Computed values

Compound & Method & Remark & Mean density of states in a window of roughly ±0.2 eV centred on E_F [states/eV per atom] \\
\hline
rhombohedral bismuth & LDA (VWN) & doubtful & 0.081 \\